Simulation summary

* AgLiS6Ta2 (space group Cmmm): MACE-MPA-0 (machine-learned potential) E_form -0.62 eV atom⁻¹
* MoTeO4 (space group Cmmm): TPSS N(E) within ~0.2 eV of E_F 0.248 states/eV per atom, spin polarization around the Fermi energy 98.68 %, maximum spin magnetic moment on a single atom 1.722 μB